Simulation summary

MnAg8 (I4/mmm) by DFT-HSE06 (remark: not the ground state) -> density of states within about 0.2 eV of the Fermi level 0.264 states/eV per atom, spin polarisation near the Fermi level -9.05 %, largest spin moment on one atom 4.695 μB
Hf2Si2TeSe (P4mm) by DFT-PBEsol -> density of states within about 0.2 eV of the Fermi level 0.091 states/eV per atom, shear modulus (Hill average) 63.94 GPa, Young's modulus (Hill average) 152.2 GPa, elastic constant C11 224.1 GPa, elastic constant C12 58.17 GPa, elastic constant C13 55.63 GPa
HfTaAl (Ima2) by rev-vdW-DF2 -> density of states within about 0.2 eV of the Fermi level 0.470 states/eV per atom
Mg2ZrIn (P4/mmm) by WC+SOC -> density of states within about 0.2 eV of the Fermi level 0.504 states/eV per atom, mean Fermi velocity 4.305 10⁵ m/s
RhPt2Cu (Pmmm), cell parameters taken from CoPt2Cu by DFT (LDA) -> density of states within about 0.2 eV of the Fermi level 1.229 states/eV per atom, mean Fermi velocity 2.852 10⁵ m/s
Ti2Ru2C3 (C2/m) by DFT-r2SCAN -> density of states within about 0.2 eV of the Fermi level 0.590 states/eV per atom
L12 TaRh3 (Pm-3m), +6.75% shear, axes [110] and [001] by TM -> density of states within about 0.2 eV of the Fermi level 0.523 states/eV per atom, mean Fermi velocity 5.228 10⁵ m/s, energy relative to the unstrained cell 43.82 meV/atom, shear stress 14.38 GPa
TiCoGe2Si2 (R3m) by r²SCAN+rVV10 -> density of states within about 0.2 eV of the Fermi level 0.316 states/eV per atom